* bare Cu(111), reaction SiH2(NEt2)2 → C8H21N2Si* + H* (by C-H scission; SiH2(NEt2)2 = bis(diethylamino)silane) at a full inhibitor layer of aniline (bound by aniline → C6H6N* + ½ H2; 5.4 per nm²), 1.48 nm² cell, gas at 10 Pa: transition-state theory on r²SCAN+rVV10 (remark: not checked against measurements; a surface atom is drawn up, over an unknown barrier; from a constrained structure, not a true saddle; the final products' energy is unknown; with estimated vibrations) log10 of the site-normalized net reaction rate in s⁻¹ at 150 °C, with competing channels neglected -29.4, log10 of the site-normalized net reaction rate in s⁻¹ at 250 °C, with competing channels neglected -24.3, log10 of the site-normalized net reaction rate in s⁻¹ at 350 °C, with competing channels neglected -20.8
* amorphous SiO2 with 4.1 OH per nm², reaction [C7H5O2]* + Ru(tmm)(CO)3 → [C7H5O2]Ru(tmm)(CO)2* + CO (Ru(tmm)(CO)3 = tricarbonyl(trimethylenemethane)ruthenium) at a full inhibitor layer of benzoic acid (bound by PhCOOH + OH* → C7H5O2* + H2O; 3.4 per nm²), less one molecule per cell,, 1.45 nm² cell, gas at 10 Pa: transition-state theory on optB88-vdW//r²SCAN+rVV10 (remark: not checked against measurements; an unconfirmed saddle; one patch of a glass that a learned potential made; the slab has a lower form; with estimated vibrations) log10 of the site-normalized net reaction rate in s⁻¹ at 150 °C, with competing channels neglected -7.9, log10 of the site-normalized net reaction rate in s⁻¹ at 250 °C, with competing channels neglected -6.3, log10 of the site-normalized net reaction rate in s⁻¹ at 350 °C, with competing channels neglected -5.2
* amorphous HfO2 surface bearing 6.7 OH groups per nm², reaction CoCp(CO)2 → Co(C5H5)(CO)* + CO (CoCp(CO)2 = dicarbonyl(cyclopentadienyl)cobalt), 1.19 nm² cell, gas at 10 Pa: transition-state theory on HSE06-D3(BJ)//r²SCAN+rVV10 (remark: r2SCAN+rVV10 missed its lab check on sticking probabilities; a higher saddle may lie on the way; one patch of a glass that a learned potential made; other bonds change too; the saddle may be that of another motion) log10 of the site-normalized net reaction rate in s⁻¹ at 150 °C, with competing channels neglected -5.8, log10 of the site-normalized net reaction rate in s⁻¹ at 250 °C, with competing channels neglected -4.8, log10 of the site-normalized net reaction rate in s⁻¹ at 350 °C, with competing channels neglected -4.1, log10 of the site-normalized net reaction rate in s⁻¹ at 450 °C, with competing channels neglected -3.6
* TiN(111), with a full layer of O in the places of the next N, and H on one O in three, reaction O-H* + Ru(tmm)(CO)3 → O-Ru(CO)3(tmm·H)* (Ru(tmm)(CO)3 = tricarbonyl(trimethylenemethane)ruthenium) at a full inhibitor layer of 3-hexyne (bound by hexyne + H* → C6H11*; 3.1 per nm²), less one molecule per cell,, 1.62 nm² cell, gas at 10 Pa: transition-state theory on rev-vdW-DF2//r²SCAN+rVV10 (remark: not checked against measurements; from a constrained structure, not a true saddle; the final products' energy is unknown; with estimated vibrations) log10 of the site-normalized net reaction rate in s⁻¹ at 150 °C, with competing channels neglected -35.5, log10 of the site-normalized net reaction rate in s⁻¹ at 250 °C, with competing channels neglected -28.8, log10 of the site-normalized net reaction rate in s⁻¹ at 350 °C, with competing channels neglected -24.2
* clean Ru(0001), reaction CCTBA → C12H9Co2O6* + H* (by C-H scission; CCTBA = dicobalt hexacarbonyl tert-butylacetylene) at a full inhibitor layer of aniline (bound by aniline → C6H6N* + ½ H2; 1.9 per nm²), less one molecule per cell,, 1.57 nm² cell, gas at 10 Pa: transition-state theory on r²SCAN+rVV10 (remark: not checked against measurements; with estimated vibrations) log10 of the site-normalized net reaction rate in s⁻¹ at 150 °C, with competing channels neglected 4.1, log10 of the site-normalized net reaction rate in s⁻¹ at 250 °C, with competing channels neglected 4.1, log10 of the site-normalized net reaction rate in s⁻¹ at 350 °C, with competing channels neglected 4.0